r2SCAN predicts that Ir [Fm-3m] (under a constant hydrostatic pressure of 4 GPa, in tension along [100], other stresses relaxed, stress and strain counted from the hydrostatic state) (remark: past the first instability in r2SCAN) has a length of the most stretched Ir–Ir bond at 27.5% tensile strain of 3.039 Å, a length of the most stretched Ir–Ir bond at 30% tensile strain of 3.073 Å and a length of the most stretched Ir–Ir bond at 32.5% tensile strain of 3.108 Å.